First-principles data

Task: estimate the r2SCAN result for BaFe2Si2 (I4/mmm).
Answer: mean Bader basin volume V_Bader of Ba 26.5 Å³, mean Bader basin volume V_Bader of Fe 15.0 Å³ and mean Bader basin volume V_Bader of Si 22.5 Å³